compound & symmetry & system & method & remark & result & experimental value \\
\hline
monoclinic ordered Ta$_{0.5}$Nb$_{0.5}$N & Pc, no. 7 & - & HSE06@PBE & - & calculated energy band gap 0.90 eV & - \\
cubic PtHg$_4$ & Im$\bar{3}$m, no. 229 & Pd$_{Pt}$ defect, 1 in 5 & GGA-PBEsol & - & D(E) averaged from about 0.4 eV below to about 0.4 eV above E$_F$ 0.203 states/eV per atom & - \\
cubic AgSn$_2$ & Fm$\bar{3}$m, no. 225 & - & PBE+rVV10L & - & D(E) averaged from about 0.4 eV below to about 0.4 eV above E$_F$ 0.489 states/eV per atom & - \\
orthorhombic ordered Sn$_{0.2}$Si$_{0.3}$Ge$_{0.5}$ & Imm2, no. 44 & - & LAK & - & formation enthalpy 0.08 eV/atom & - \\
hexagonal ZnTe (11$\bar{2}$0) & P6$_3$mc, no. 186 & 8.6 Å film & GGA-PBE & - & electron affinity (EA) 3.16 eV & ZnTe (F-43m): electron affinity 3.5 eV (300 K) \\
WSe$_2$ & - & neutral V$_{W}$ defect in a sheet, 36-atom cell, W-rich & SevenNet-0 (machine-learned potential) & - & defect formation enthalpy ΔH$_f$ 2.52 eV & - \\
triclinic ordered Ge$_{0.3}$Si$_{0.7}$ & P1, no. 1 & - & r²SCAN & - & unit-cell parameter a 3.889 Å; b-axis lattice constant 5.501 Å; c 10.29 Å & - \\
rhombohedral FeF$_3$ & - & - & WC & not the ground state & largest atomic spin magnetic moment 4.177 Bohr magnetons & ordered moment 4.45 μB (rhombohedral, for Fe, neutron diffraction) \\
orthorhombic In$_3$P$_2$As (010) & Imm2, no. 44 & 19.2 Å film & PBE+D3(BJ) & - & electron affinity (EA) 4.43 eV & - \\
trigonal Al$_2$GaB$_3$N$_3$P$_3$ (10$\bar{1}$0) & P31m, no. 157 & 14.3 Å film & PBE+D3(BJ) & - & IP 5.05 eV & - \\
rhombohedral LuScB$_2$O$_6$ & R$\bar{3}$, no. 148 & Ti$_{Lu}$ defect, 1 in 4 & HSE & - & calculated energy separation between the highest filled and lowest empty states 3.094 eV; total magnetization of the cell 1 Bohr magnetons; largest atomic spin magnetic moment 0.913 Bohr magnetons & - \\
monoclinic ordered SnS$_{1.5}$Se$_{0.5}$ & Cm, no. 8 & - & DFT-LDA & - & calculated minimum direct band gap 1.138 eV & - \\